Simulation summary

oxygen vacancy with added NH near the interface of amorphous HfO2 on monolayer WS2, 1.1 Å into the amorphous HfO2 from interface 1 / HSE06+D3(BJ) (remark: one site in one model; one charge is only metastable; the glass itself may hold the carrier; the passivant doesn't stay bonded at the defect; this method missed its lab check) / trap level Et(+3/+2) measured from EV of the WS2 monolayer: -0.72 eV